DFT results

Q: What does r2SCAN give for (100) cleavage through a layer of substitutional Se on Cu sites in copper (Cu) in Fm-3m, no. 225 (1 Se per 4 primitive in-plane unit cells (planar density 3.92 × 10¹⁴ cm⁻²), electrically neutral cell, fracture plane between layers initially 1.79 Å apart) (remark: this method missed its lab check)?
A: The change in relaxed work of separation per Se atom (bulk-to-surface segregation energy, negative if embrittling) is -1.86 eV and the change in relaxed work of separation ΔW_sep/W_sep,0 relative to the pure crystal is -33.6 %.